Task: estimate the HSE06 ΔSCF on r²SCAN geometries result for In on Cd's site next to a vacancy of Te in zinc-blende CdTe in F-43m (charge +1, atom: Cd with 3 Te at 2.76 to 2.77 Å, 3.5 Å from the defect) (remark: such values missed their lab check, which had only other elements).
Answer: Cd 3d XPS chemical shift relative to the defect-free host 0.73 eV